| compound | symmetry | functional | result |
|---|---|---|---|
| rhombohedral GaZnAuMg | R3m, no. 160 | r²SCAN | Fermi-level DOS including spin-orbit effects 0.26 per eV per atom |
| Sr2CrN3 | P-1 | HSE | calculated band gap E_g 1.95 eV |
| orthorhombic Cr2O3F | Imma, no. 74 | r2SCAN+U | formation energy per atom -2.35 eV atom⁻¹ |
| monoclinic InK2P2S7 | C2/m, no. 12 | r2SCAN+rVV10 | electron mass parallel to the b-axis 0.65 m_0; conduction-band effective mass at 2° from the c axis 1.1 m_0; electron effective mass at 2° from the normal to the bc plane 16 m_0 |
| trigonal Hf2InBa3O9 | P-3m1, no. 164 | r²SCAN | calculated band gap of the insulating spin channel 5.35 eV |
| monoclinic MnTl2CsBr6 | P21/c, no. 14 | r2SCAN+U+rVV10 | site-projected magnetic moment of Mn 4.05 μB |
| rhombohedral UBi2BaS6 | R-3, no. 148 | HSE | calculated smallest direct band-gap energy E_g,dir 2.51 eV |
| tetragonal Sn2Mg2SrO7 | I4/mmm, no. 139 | r²SCAN | occupation n_5s per Sn atom 0.6; occupied Sn 5s band center relative to the valence band maximum -6.98 eV; occupation n_5p per Sn atom 0.9; occupied Sn 5p band center relative to the valence band maximum -4.24 eV; occupation n_2p per O atom 5.2; occupied O 2p band center relative to the valence band maximum -2.44 eV |